Computed values

[r2SCAN+rVV10] otherwise H-covered Si(001)-2×1, gain peak (mostly the symmetric Si-H stretch of SiH3 bonded to Ge) in the infrared difference spectrum (after less before, reacting groups only, field normal to the surface, 20 cm-1 line width) of the step SiH3CH3(g) → SiH3* + CH3* (at the two atoms of one dimer (bare Ge and bare Ge)), 2.4 nm² cell (remark: the product may have lower forms): band position (harmonic approximation) = 2199 cm⁻¹
[rev-vdW-DF2] alpha-cristobalite SiO₂ (101) surface carrying 4.9 × 10¹⁴ single silanols/cm², band of the Hf-N stretch of N bonded to two C and Hf (mixed with the rock of CH3 bonded to N; the 2nd highest in wavenumber of 3 such; one mode per cell) at the reacting site after the step O-H* + Hf(NEtMe)4 → O-Hf(NEtMe)3* + HNEtMe, 1.6 nm² cell (remark: such values missed their lab check in r2SCAN+rVV10; the product may have lower forms): band position (harmonic approximation) = 505 cm⁻¹